Simulation summary

[PET-MAD-S 1.6+D3(BJ) (machine-learned potential)] Sb2STe2 (R3m, no. 160), freestanding sheet, 3 ML: cleavage energy = 0.42 J/m²
[EAM (force field)] hcp Fe (0001) surface (P6_3/mmc, no. 194), slab thickness = 3.8 Å: surface energy = 2.27 J/m²; vs observed: Fe (phase not stated): mean surface energy = 1.95 J/m² (crystal-vapour)
[DFT-PBEsol] PbBi (010) surface (P2_1/m, no. 11), slab thickness = 17.9 Å: work function = 3.94 eV
[DFT-PBE] CuPt-ordered InAlP2 (R3m), (11-20) surface, 8.1 Å film: ionization energy = 5.54 eV
[DFT-PBEsol] PbSiGe2 (11-20) surface (P3m1, no. 156), slab thickness = 10.4 Å: ionization energy = 4.65 eV
[rVV10] SnBiSbTe4 (R3m, no. 160), freestanding sheet, 1 ML: theoretical band gap = 0.69 eV
[DFT-PBE] Ru2GeSi (P21), Mn substituting for Ru (next to 3 Ge, 6 Ru and 4 Si), 1 in 16: substitution energy = 0.51 eV
[PBE+D3(BJ)] Al2TeSe (R3m), sheet, 1 layer: cleavage energy = 0.28 J/m²
[revTPSS] Ba2SrZr3O9 (P-3m1): theoretical band gap = 3.24 eV
[DFT-PBEsol] ordered Cd0.5Zn0.5S (P3m1, no. 156): lattice constant a = 3.937 Å, lattice constant c = 13.06 Å, density = 4.581 g/cm³, mean distance to the nearest neighbour = 2.389 Å, shortest distance between two atoms = 2.314 Å
[vdW-DF-cx] V (Im-3m, no. 229): density of states within about 0.4 eV of the Fermi level = 1.563 states/eV per atom
[DFT-PBEsol] BaAg2SnSe4 (I222), (010) surface, 7.4 Å film: ionization energy = 5.35 eV
[DFT-PBE] SiC (Pm, no. 6): formation energy = 0.46 eV per atom; vs observed: SiC (cubic, beta, F-43m): formation enthalpy = -65.3 kJ/mol (298.15 K)
[DFT-PBEsol] chalcopyrite-type ZnGeP2 (110) surface, slab thickness = 3.9 Å: electron affinity = 4.45 eV; vs observed: ZnGeP2 (I-42d): electron affinity = 3.5 eV
[DFT-r2SCAN] TiGa3 (111) surface (Pm-3m, no. 221), slab thickness = 9.1 Å: work function = 4.33 eV
[DFT-r2SCAN] Ni3PdGe2Si2 (Pm, no. 6) (remark: doubtful: it includes the strain energy of another functional's geometry): energy of mixing from Ni2GeSi and Pd2GeSi in the Pmc21 structure = 18.76 meV/atom
[DFT-PBE] MnFe (Pm-3m, no. 221): spin polarisation near the Fermi level = 51.57 %, largest spin moment on one atom = 1.559 μB
[DFT-r2SCAN] PdSe2 (Pbca, no. 61), neutral antisite Pd on the Se sublattice (PdSe), 24-atom supercell, Se-rich conditions (remark: doubtful: it includes the strain energy of another functional's geometry): formation energy = 1.58 eV
[DFT-PBEsol] Ti2Nb2C3N (I4/mmm, no. 139): density = 6.656 g/cm³, mean distance to the nearest neighbour = 2.165 Å, lattice constant a = 4.356 Å, lattice constant c = 8.721 Å, mean distance from N to its 6 nearest neighbours = 2.191 Å, mean distance from C to its 6 nearest neighbours = 2.175 Å
[DFT-r2SCAN] Lu4S5O (C2), (100) surface, 14.7 Å film: electron affinity = 2.92 eV
[DFT-HSE06] ordered Hg0.5Zn0.5Se0.5Te0.5 (11-20) surface (R3m, no. 160), slab thickness = 6.6 Å: theoretical band gap = 1.86 eV
[PET-OMAD-S (machine-learned potential)] PtGe2 (100) surface (Pnnm, no. 58), slab thickness = 5.8 Å: surface energy = 1.57 J/m²
[DFT-PBE] HfTa2NbC4 (Cmmm, no. 65), neutral antisite Ta on the Nb sublattice (TaNb), 32-atom host supercell, chemical potentials taken from the elemental phases: formation energy = -0.11 eV
[DFT-r2SCAN] ZrTa2C3 (P-3m1): density of states within about 0.2 eV of the Fermi level = 0.272 states/eV per atom
[DFT-PBEsol] ThCu2Si2 (I4/mmm), neutral Cu interstitial, 25-atom cell, from the pure elements: formation energy = 3.31 eV
[DFT-PBE] Pb6SnSe7 (I4/mmm, no. 139): lattice constant a = 4.382 Å, lattice constant c = 43.38 Å
[DFT (LDA)] Ge2SiN4 (Cc, no. 9), neutral vacant Si site (VSi), cell size N_atoms = 28: net spin moment of the cell = 4 μB, largest spin moment on one atom = 0.760 μB
[DFT (LDA)] Ga3AlN4 (Cm): volume = 10.9 Å³ per atom
[SevenNet-l3i5 (machine-learned potential)] Ta3VZr4C4N4 (P3m1, no. 156): shear modulus (Hill average) = 96.53 GPa, Young's modulus (Hill average) = 257.6 GPa, elastic constant C11 = 398.1 GPa, elastic constant C12 = 173.8 GPa, elastic constant C13 = 160.9 GPa, elastic constant C33 = 571.8 GPa
[DFT-HSE06] TiMoSe4, freestanding sheet: theoretical band gap = 0.00 eV
[PET-OMat-S (machine-learned potential)] Mg4Sn2SiGeN8 (P1): formation energy = -0.63 eV per atom
[PBE+D3(BJ)] Sn3S5Se (P3m1), As substituting for S (site 5 of 5), 1 in 20: lattice constant a = 3.703 Å, lattice constant c = 17.52 Å, mean distance from the doped site to its 3 nearest neighbours = 2.734 Å, change in volume per atom = -0.145 %